Crystal & Space group & Case & experiment & Theory & Result \\
\hline
NbRu3H & Pm-3m & - & - & phonons alone in r2SCAN, at 300 K & electron mean free path λ at 300 K (r2SCAN) 7.3 nm \\
MnF3 & C2/c & - & ordered moment = 4 μB (monoclinic, for Mn, neutron diffraction) & r2SCAN+U & maximum magnetic moment on an individual atom 3.30 μ_B; magnetic polarization J 0.92 T; energy by which FM order is favored over the best competing order 8 meV per magnetic atom \\
RbNaSiO3 & Cc & - & - & r2SCAN meta-GGA & bulk modulus 57 GPa \\
C54-titanium disilicide & - & - & - & rev-vdW-DF2 & net magnetization 0.0 μ_B/atom \\
perite PbBiO2Cl & - & - & - & r2SCAN, on the structure from HSE06 & high-frequency dielectric constant calculated with r2SCAN 5.12 \\
CaRu2P2 & I4/mmm & - & - & r2SCAN meta-GGA & r2SCAN electron-phonon resistivity at 300 K in the lowest-resistivity direction 16.57 μΩ cm; resistivity anisotropy ρ_max/ρ_min (r2SCAN) 1.32; phonon-limited resistivity at 77 K from the Ziman formula (r2SCAN) 2.86 μΩ cm; temperature coefficient of resistivity (TCR) due to electron-phonon scattering at 300 K, calculated with r2SCAN 0.38 % per K; electron transport lifetime τ_tr at 300 K (Drude model, r2SCAN) 14.1 fs; r2SCAN plasma frequency 4.20 eV \\
NaAcSb2S & P4/nmm & - & - & r2SCAN+rVV10 & formation energy from the elements -1.3 eV atom⁻¹ \\
Na2CdTe2 & Ibam & - & - & r2SCAN+rVV10 & calculated density 4.48 g/cm^3; crystal binding energy relative to isolated atoms 2.58 eV atom⁻¹ \\
fergusonite LaNbO4 & C2/c & temperature: 600 & - & Boltzmann equation in PET-MAD (on a structure that the potential relaxed and DFT didn't) & MLIP-BTE mean free path Λ_50 at 50% thermal conductivity accumulation at 600 K 3.5 nm \\
GdCo2B2C & I4/mmm & - & - & r2SCAN meta-GGA & calculated density 7.85 g/cm^3; E_compound − E_competing phases 41 meV/atom; crystal binding energy relative to isolated atoms 5.96 eV atom⁻¹; Fermi-level density of states 0.37 per eV per atom \\
Ta2ReTe2 & I4/mmm & - & - & r2SCAN+rVV10 & transport spin polarization (negative if minority spins dominate) 0.0 %; root-mean-square band velocity at E_F 5.06 10⁵ m/s; smallest principal value of the plasma frequency tensor 1.17 eV; bulk resistivity times mean free path, ρ_0λ 15.5 10⁻¹⁶ Ω m²; minimum ρλ over the transport axes 10.8 10⁻¹⁶ Ω m²; resistivity–mean free path product along the least favorable axis 128.4 10⁻¹⁶ Ω m² \\
calcium stannate (CaSnO3) & R3c & - & - & HSE06 hybrid DFT & calculated E_g^dir 4.16 eV \\